Computed values

the RuAl(110)/Ti(0001) coincidence interface containing interstitial fluorine (areal solute density 1/1.26 nm⁻², commensurate 10:18 surface cells, θ = 5.3°, ε(Ti) = -2.2%, -4.2%) was studied in r2SCAN (remark: not checked against measurements; an idealized interface, with no sites tried inside the Ti; a lower, rearranged form isn't counted; it has slipped into the other material's first layer), where its segregation energy at the most stable site, relative to an interstitial site in bulk RuAl (negative = favourable) equals -4.07 eV.